C$_8$H$_8$Cl$_2$N$_4$ in P$\bar{1}$, #2 was studied in r²SCAN+rVV10, where its slope of E$_g$ versus pressure equals -140 meV/GPa, its calculated volume deformation potential of the band gap a$_V$ equals 1.77 eV, its calculated direct band gap deformation potential ∂E$_g$,dir/∂ln V equals 1.77 eV and its B equals 12.6 GPa.
Within r²SCAN+rVV10, Rb2CuCl3 in Pnma is found to have a slope of E$_g$ versus pressure of 150 meV/GPa, a calculated volume deformation potential of the band gap a$_V$ of -3.54 eV, a calculated direct band gap deformation potential ∂E$_g$,dir/∂ln V of -3.54 eV and a B of 23.5 GPa.